{"formula": "InPd3", "sg": "Pm-3m, no. 221", "case": "Co-for-In substitution, 1 in every 8 substituted", "xc": "AM05", "remark": "doubtful: a missing or small moment may come from starting with too little spin, or none", "density of electronic states g(E) within roughly 0.4 eV on either side of the Fermi level [states/eV per atom]": 0.944}
{"formula": "Al2Cu4TiZn", "sg": "P4/mmm, no. 123", "xc": "GGA-PBEsol", "density of electronic states g(E) within roughly 0.4 eV on either side of the Fermi level [states/eV per atom]": 0.393}
{"formula": "IrIn2", "sg": "Fm-3m", "xc": "r²SCAN", "lattice parameter a [Å]": 6.354, "calculated density [g/cm3]": 10.92, "average nearest-neighbor distance [Å]": 2.751, "mean interatomic distance between iridium and its 8 nearest neighbouring atoms [Å]": 2.751}
{"formula": "yttrium(III) selenide(10-11) surface", "sg": "R-3c, no. 167", "case": "film thickness 8.8 Å", "xc": "HSE", "surface formation energy [J m-2]": 0.3}
{"formula": "Pd4RhSc5", "sg": "P4/mmm, no. 123", "xc": "HISS", "remark": "doubtful: the k-mesh, or the interpolation on it, may be too coarse", "density of electronic states g(E) within roughly 0.2 eV on either side of the Fermi level [states/eV per atom]": 0.423}
{"formula": "Pt2S3Se", "sg": "C2/m", "case": "sheet, 2 layers", "xc": "rev-vdW-DF2", "computed band-gap energy [eV]": 0.9}
{"formula": "arsenic", "sg": "P-3m1, no. 164", "case": "two-dimensional (2D) nanosheet, 4-layer", "xc": "r²SCAN+D3(BJ)", "electron affinity χ [eV]": 4.3}
{"formula": "AuAg5In2", "sg": "Pbam", "case": "Li substituting for Ag (site 3 of 3), 1 in 20", "xc": "HSE", "remark": "doubtful: it includes the strain energy of another functional's geometry", "substitutional energy [eV]": -0.7}